The V_B–O complex in TaB2 [P6/mmm, no. 191] (O next to 1 B) was studied in r2SCAN meta-GGA (remark: the real crystal is probably full of vacancies, unlike this ideal one; rough, from a coarse k-mesh), where its relaxation volume equals 6.9 Å³.
Interstitial P in TiSi2 [Cmcm] (another low site, P takes a site of Si and pushes that atom out, P next to 3 Si and 4 Ti, host Si displaced off the lattice sites, 0.35 Å from the nearest ideal Si site) was studied in r2SCAN meta-GGA (remark: rough, from a coarse k-mesh), where its relaxation volume equals 19.9 Å³.